DFT results

amorphous In-Ga-Zn-O (In:Ga:Zn = 1:2:1), Ga atom (neighbours O at 1.80, 1.83 and 1.85 Å; H at 1.65 Å; nearest metal Ga at 2.84 Å; 1.65 Å from the defect) at an O vacancy holding one H (charge 0; as H on metal; the missing O was bonded to 2 Ga and 1 Zn; nearest metals Zn at 1.7 Å, Ga at 1.9 Å, Ga at 1.9 Å, Ga at 3.1 Å and Zn at 3.3 Å) / LAK on r²SCAN geometries (remark: not checked against measurements; a learned potential made the glass; it may ionize in a larger cell; the isotropic part lacks core polarization; this form is never the stable one in HSE06) / a_iso for ⁶⁹Ga 443 MHz / ⁶⁹Ga principal hyperfine coupling (smallest in magnitude) 417 MHz / ⁶⁹Ga hyperfine principal value (intermediate in magnitude) 417 MHz / largest-magnitude ⁶⁹Ga A-tensor principal component 494 MHz
ZrO2:V,N (antipolar Pbca, V = 6.25% of cations, N = 3.12% of anions), stress-free, one quasi-random Zr30V2O62N2 cell / HSE06 on r²SCAN+rVV10 geometries (remark: not checked against measurements) / highest occupied energy level vs. that of the polar Pca2_1 polymorph, aligned on the anions -0.15 eV / ΔE_C relative to the polar Pca21 phase (aligned at the anions) -0.05 eV
ZrSSe stacked AbC BaC on a SnSe2 layer, its S side down and Se side up (S-Zr-Se), sites lettered from the bottom, anions in capitals, strained to a common lattice / HSE06-D3(BJ) on r²SCAN+rVV10 geometries (remark: not checked against measurements) / Δφ (electrostatic potential in vacuum, above minus below) -85.7 mV
HfO2 (polar orthorhombic, No. 29) doped with Sr and Nb on 3.12% and 6.25% of the cation sites respectively, stress-free, one quasi-random Hf29Nb2SrO64 cell / r²SCAN+rVV10 (remark: not checked against measurements) / B_H 218 GPa / modulus of rigidity (Hill average) 115 GPa
one F atom replacing one O atom in amorphous In-Ga-Zn oxide (In:Ga:Zn atomic ratio 2:1:2), at an O site originally bonded to Ga at 1.94 Å, Zn at 1.98 Å, Zn at 1.99 Å, In at 2.22 Å / HSE06 (relaxed in HSE06) (remark: a learned potential made the glass; not checked against measurements; one site in one model) / Fermi level, counted upwards from the conduction band minimum, at which the ion takes two electrons and parts into a neutral O vacancy and a distant ion (charge +1) 0.93 eV
N on O's site near the interface of amorphous HfO2 on amorphous InGa3Zn2O8, 1.1 Å into the amorphous HfO2 from interface 1, at a site bonded to 3 Hf / HSE06 hybrid DFT (remark: one site in one model; a metastable level; includes a wider rearrangement of the stack; not converged with the cell's size; this method missed its lab check) / +4/+3 trap level above the valence band edge of amorphous InGa3Zn2O8 2.76 eV / thermodynamic transition level (+4/+3), energy below the conduction band minimum of amorphous InGa3Zn2O8 0.10 eV / +4/+3 trap level above the valence band edge of amorphous HfO2 2.21 eV / thermodynamic transition level (+4/+3), energy below the conduction band minimum of amorphous HfO2 3.34 eV / +3/+2 trap level above the valence band edge of amorphous InGa3Zn2O8 2.78 eV / thermodynamic transition level (+3/+2), energy below the conduction band minimum of amorphous InGa3Zn2O8 0.08 eV
TiSi2 [Cmcm, #63], Hf dopant on a Ti site (HfTi) / PBEsol on r²SCAN geometries (remark: not checked against measurements) / solution energy of Hf relative to bulk Hf and bulk Ti 0.24 eV
shorted metal-ferroelectric-metal structure of Pca2_1 Hf0.5Zr0.5O2(001) with Ti-terminated TiN(111) as top and bottom electrodes, 8 cation planes thick, ordered alloy, rock-salt TiN strained to fit the film, abrupt single-domain model, polarization counted from cubic fluorite, with Y in place of all the outermost cations and 1/2 O removed for each outermost cation at its top interface, at the top electrode / PBEsol on r²SCAN+rVV10 geometries (remark: the same calculation in r2SCAN+rVV10 missed its lab check; includes any change in the interface's bonding) / ferroelectric modulation of the electron barrier height (polarisation away from minus towards the electrode) 1.17 eV
the reaction CH3CH2CH2* → CH3CHCH2* + H* on Al-terminated NiAl(100) / optB88-vdW//rev-vdW-DF2 (remark: the same calculation in rev-vdW-DF2 missed its lab check; the barrier may be too low, as DFT didn't follow the whole path) / activation barrier relative to the adsorbed reactant 0.90 eV
WC [P-6m2, #187], WC-type structure, in biaxial tension in (11-20), equal strains in the plane, free along its normal / DFT (PBEsol) / mean in-plane true stress σ_∥ (biaxial ε = 0.8%) 7.22 GPa / mean in-plane true stress σ_∥ (biaxial ε = 2%) 17.5 GPa / mean in-plane true stress σ_∥ (biaxial ε = 4%) 32.6 GPa / mean in-plane true stress σ_∥ (biaxial ε = 6%) 45.2 GPa / mean in-plane true stress σ_∥ (biaxial ε = 8%) 55.3 GPa / mean in-plane true stress σ_∥ (biaxial ε = 10%) 62.8 GPa
near-interfacial O_i defect in the a-HfO2/single-layer MoS2 heterostructure, 0.1 Å into the monolayer MoS2 from interface 1, bonded to 1 S at charge 0, bonded to 1 H + 1 Hf at charge -2 / HSE06+D3(BJ) (remark: one site in one model; the defect moves or rebonds away from this site; this method missed its lab check) / E(0/-2) − E_v, 1L-MoS2 1.61 eV / thermodynamic (0/-2) charge-state transition level below the CB minimum of single-layer MoS2 0.51 eV / 0/-2 trap level above the valence band edge of amorphous HfO2 2.43 eV / thermodynamic transition level (0/-2), energy below the conduction band minimum of amorphous HfO2 3.13 eV
hydroxylated α-Al2O3(0001) surface with 15.3 bridging OH groups per nm², C atom (in C10H14IrO4; bonded to 3 H and C; C-C 1.52 Å; one of 2 alike) of the adsorbed product of the step O-H* + Ir(acac)3 → O-Ir(acac)2* + Hacac, coverage 0.73 per nm² / r²SCAN+rVV10 (remark: the product may have lower forms) / bonded C–H distance 1.09 Å / vertical position with respect to the top non-H surface atom prior to adsorption 4.3 Å
single Ge atom adsorbed on Ag(111) / RPBE (remark: the same calculation in r2SCAN+rVV10 missed its lab check on barriers) / lowest hopping diffusion barrier 0.055 eV / activation energy for adatom exchange with a surface atom 0.472 eV
InAl7N8 [Cm], Ce on Al's site, an ordered alloy, on the 2a site with 4 N neighbours at a mean 1.91 Å / r²SCAN with HSE06 band edges (remark: such peaks were too low in GaN; not checked against measurements) / PL band maximum ħω_max for radiative capture of a VBM hole in charge state 0 1.99 eV
one Cs atom on a free-standing octahedral (1T) HfS2 monolayer missing one S atom from the upper face and a nearest S atom from the lower face, where it lands, in a periodic sheet of 46 atoms / r²SCAN+rVV10 / absolute HOMO level on the vacuum scale, atom side -3.88 eV / lowest unoccupied level relative to vacuum on the atom side -3.77 eV
HfZrO4 [Pc], F on O's site next to Ga on Hf's site, polar orthorhombic phase, Hf and Zr in alternate (001) planes, charge -1, spin 1/2, on the O site with 2 Hf and 1 Zr at a mean 2.11 Å, about C1 symmetry, nucleus: Zr with 7 O at 2.01 to 2.30 Å, 3.45 Å from the atom with the most spin / r²SCAN on HSE06 geometries (remark: this charge is never the stable one; the isotropic part is numerically unsure by about 3 MHz; the isotropic part lacks core polarization; in a test radical the isotropic part was over 25% off the all-electron value) / isotropic ⁹¹Zr HFCC -2.38 MHz